DFT results

- α-cristobalite SiO2(101) with 4.9 single silanols per nm², reaction O-H* + Ti(OEt)4 → O-Ti(OEt)3* + EtOH (first ligand exchange), 1.63 nm² cell: HSE06-D3(BJ)//r2SCAN+rVV10 with a ωB97M-V cluster correction (remark: r2SCAN+rVV10 missed its lab check on barriers) activation energy E_a measured from the adsorbed state 0.28 eV, energy of the activated complex with the isolated reactants taken as zero -1.22 eV, E(TS) − E(adsorbed products) 0.58 eV, effective barrier with desorption included (largest climb from any state to a later one along the reaction path) 0.72 eV